Na4PtOS2 (Pbam) by r2SCAN => weighted surface energy of the Wulff shape 0.49 J/m2, surface area fraction of the dominant form on the equilibrium crystal shape 44 %, ECS flatness 1.23, elongation of the equilibrium morphology 1.73, ECS sphericity 0.81, E_f of a 5 nm nanoparticle -1.087 eV per atom